Within ωB97M-V/SMD//B3LYP-D4, the reaction of H<sub>3</sub>PO<sub>4</sub> with Si(OSiH<sub>3</sub>)(OH)<sub>2</sub>–OSiH<sub>3</sub> (model compound for SiO<sub>2</sub>) that cleaves the Si–O linkage in aqueous solution (2 added explicit waters, c(etchant) = 1 mol/L, along the associative path) (remark: this method missed its lab check) is found to have a largest free energy barrier at 25 °C measured from the reactants or any preceding minimum of 67.4 kJ mol⁻¹, a log10 of the pseudo-first-order Eyring rate constant per bond in s⁻¹ at 25 °C and 1 mol/L etchant of 1.0 and a log k<sub>2</sub> (Eyring, per bond, k<sub>2</sub> in M⁻¹ s⁻¹, 25 °C, infinite dilution) of 1.0.
NH<sub>2</sub>(ads) on C<sub>2</sub>H<sub>5</sub>-precovered Ru(0001) with a C<sub>2</sub>H<sub>5</sub> areal density of 5.9 × 10^14 cm⁻² (surface cell area 1.02 nm²) was studied in rev-vdW-DF2, where its shortest N–Ru bond length between adsorbate and surface equals 2.09 angstrom and its nitrogen–hydrogen bond length in the adsorbate equals 1.02 angstrom.
A Sn atom (in C6H18N3Sn; bonded to 3 N, and to 2 Al of the surface) of reacted Sn(NMe2)4 (split into C6H18N3Sn (on Al) and C2H6N (on Al)) on bare (111)-oriented aluminum surface (surface concentration Γ = 0.91 nm⁻²) was studied in r²SCAN ΔSCF on r²SCAN+rVV10 geometries (remark: not checked against measurements; other products may be lower), where its core-level Sn 3d5/2 binding-energy shift (relative to Sn bonded to 4 N in gaseous Sn(NMe2)4, after adding the adsorbate-free surface's work function) equals -2.40 eV, its initial-state part of the Sn 3d5/2 shift (relative to Sn bonded to 4 N in gaseous Sn(NMe2)4, after adding the adsorbate-free surface's work function) equals 0.45 eV and its final-state (screening) part of the Sn 3d5/2 shift (relative to Sn bonded to 4 N in gaseous Sn(NMe2)4, after adding the adsorbate-free surface's work function) equals -2.85 eV.
Within HSE06 ΔSCF on r²SCAN+rVV10 geometries, an I atom (bonded to Si, and to Si of the surface; one of 2 alike) of intact adsorbed SiH2I2 on clean β-Si<sub>3</sub>N<sub>4</sub>(0001) surface (surface concentration Γ = 0.67 nm⁻²) (remark: its lab check passed, but had no case like this; the surface is metastable, as it has a lower form; at best metastable, as a reacted form is lower) is found to have an I 3d5/2 core-level binding energy (CLBE, from the surface's pre-adsorption vacuum level, aligned to one measured peak) of 627.05 eV.
Within r²SCAN ΔSCF on r²SCAN+rVV10 geometries, a C atom (bonded to 3 H and C; one of 4 alike) of intact adsorbed SiH3(NiPr2) on clean, distorted cubic TaN(100) surface (surface concentration Γ = 0.65 nm⁻²) (remark: not checked against measurements; the thin slab distorts; the surface is metastable, as it has a lower form; the slab is probably too thin, so it may be 0.4 eV off; at best metastable, as a reacted form is lower; the hole is probably overscreened in this small cell) is found to have a work-function-corrected C 1s BE shift (adsorbate-free surface Φ added) relative to C bonded to 3 H and C in gas-phase SiH<sub>3</sub>(NiPr<sub>2</sub>) of -1.35 eV and a C 1s binding-energy shift due to final-state screening (relative to C with bonds to 3 H and C in SiH<sub>3</sub>(NiPr<sub>2</sub>) vapour, after adding the adsorbate-free surface's work function) of -1.64 eV.
Within r²SCAN+rVV10//rev-vdW-DF2, (CH<sub>3</sub>)<sub>3</sub>CNH<sub>2</sub> adsorbed on the (111) surface of Ir precovered with 2.5 Me-amd per nm² (1.61 nm² cell, Me-amd: N,N'-dimethylacetamidinate) (remark: the same calculation in rev-vdW-DF2 missed its lab check on clean surfaces) is found to have a chemisorption or physisorption energy (negative if bound) of -1.25 eV.
Within HSE06, interstitial H in non-crystalline In-Sb oxide of metal ratio In:Sb = 5:1 (site mean) (remark: a learned potential made the glass; not checked against measurements; leaves out levels buried in the valence band, so may be too shallow; some of its traps are shallow in r2SCAN, and may ionise in a larger cell) is found to have an occupied Kohn-Sham defect eigenvalue with respect to the CBM at charge -1, OH group beside two trapped electrons of -0.72 eV.
Within HSE06 on r²SCAN geometries, an In atom (bonded to 6 O; 3.04 Å from the defect) at an O vacancy holding one H (charge -1; as H on metal; the missing O was bonded to 3 In; nearest metals In at 1.8 Å, In at 2.1 Å, In at 2.7 Å, In at 3.5 Å and In at 3.6 Å) in amorphous In-Zn-O with In:Zn = 2:1 (remark: such values missed their lab check, which had only other elements; a learned potential made the glass; it may ionize in a larger cell; metals trap two of the electrons, and in HSE06 such forms are almost never as stable as charge +1) is found to have a ¹¹⁵In NMR quadrupolar coupling parameter C_Q of -259 MHz.